lithium scandium pyrophosphate (LiScP<sub>2</sub>O<sub>7</sub>) [P2<sub>1</sub>], holes | r2SCAN + spin-orbit coupling (remark: The holes are so heavy that they may hop rather than move in bands, which the calculation assumes) | thermoelectric power (TEP) at 300 K with doping of 1e+18 per cubic centimetre 785 μV/K | thermoelectric power (TEP) at 300 K with doping of 1e+19 per cubic centimetre 587 μV/K | thermoelectric power (TEP) at 300 K with doping of 1e+20 per cubic centimetre 388 μV/K | thermoelectric power (TEP) at 300 K with doping of 1e+21 per cubic centimetre 190 μV/K
Ag<sub>4</sub>TeO<sub>5</sub> [I4/m], electrons | HSE06 + spin-orbit coupling | thermoelectric power (TEP) at 300 K with doping of 1e+18 per cubic centimetre -395 μV/K | thermoelectric power (TEP) at 300 K with doping of 1e+19 per cubic centimetre -208 μV/K | thermoelectric power (TEP) at 300 K with doping of 1e+20 per cubic centimetre -69 μV/K